Calculated properties

| Crystal | Symmetry | System | Method | Result |
|---|---|---|---|---|
| tetragonal Mg3Sn3Zn2O8 | P4mm | - | DFT (r2SCAN) | mean electron mass 0.36 m_e |
| trigonal SiGe4C | P3m1 | P = 3 GPa | hybrid DFT (HSE06) | computed band gap 0.00 eV |
| orthorhombic Pt2Pd2Cd | Immm | - | DFT (LDA) | density of states within about 0.4 eV of the Fermi level 1.101 states/eV per atom |
| hexagonal La2PtPdP2 | P-6m2 | biaxially strained by +2% in the (0001) plane | DFT (PBEsol) | lowest optical phonon at the zone centre (negative if imaginary) 55.25 cm⁻¹ |
| monoclinic ordered In0.75Ga0.25Se0.5S0.5 | Cm | - | HLE16 | hole mass (harmonic mean over directions) 0.536 m_e |
| monoclinic RhAlI6 | C2 | - | HSE06+D3 | volume 35.0 Å³/atom |
| cubic Sc2GeSe4 | Fd-3m | - | TM | mean electron mass 0.62 m_e |
| orthorhombic AgZn2Al | Pmmn | - | PET-OMAD-S (machine-learned potential) | bulk modulus 86 GPa |
| YLu2F3Br6 | C2/m | +1% uniaxial strain along [001], other dimensions held | optB88-vdW | energy relative to the unstrained cell 0.499 meV/atom; uniaxial stress, positive in tension 0.578 GPa |
| Cd2HgZnTe4 | P3m1 | - | DFT (r2SCAN) | lowest optical phonon at the zone centre (negative if imaginary) 19.38 cm⁻¹ |
| rhombohedral ordered InP0.5As0.5 | R-3m | - | PET-OMat-S (machine-learned potential) | energy of formation -0.12 eV/atom |
| Sc2Hf2O7 | C2/m | on the lattice of In2Hf2O7 | GW (G0W0@r2SCAN) | computed band gap 6.15 eV |